First-principles data

Compound & Symmetry & Functional & Volume-specific absorption cross-section σ$_{abs}$/V of a small sphere in H₂O (400–700 nm) [μm²/μm³] & Volume-specific absorption cross-section σ$_{abs}$/V of a small sphere in H₂O (700–1350 nm) [μm²/μm³] \\
\hline
MgZr2Ag & P4mm & r2SCAN meta-GGA & 15 & 4.1 \\
Sr2IrPdIn4 & Amm2 & r2SCAN meta-GGA & 20 & 6.2 \\
orthorhombic Ta$_3$IrN (tantalum iridium nitride) & Cmcm & r2SCAN meta-GGA & 12 & 4.3 \\
tetragonal Ba$_2$CuO$_4$ (barium copper oxide) & I4/mmm & r2SCAN meta-GGA & 40 & 14 \\
hexagonal NiAuS$_2$ (nickel gold sulfide) & P6$_3$/mmc & r2SCAN meta-GGA & 15 & 6.9 \\
monoclinic Rh-Ga compound Rh$_2$Ga$_5$ & C2/c & r2SCAN meta-GGA & 11 & 3.1 \\
hexagonal Ca$_2$Mg$_6$Ge$_3$ (calcium magnesium germanide) & P$\bar{6}$2m & r2SCAN meta-GGA & 12 & 4.5 \\
monoclinic Y$_6$Sn$_2$TeSe$_3$ & C2/m & r2SCAN+rVV10 & 18 & 10 \\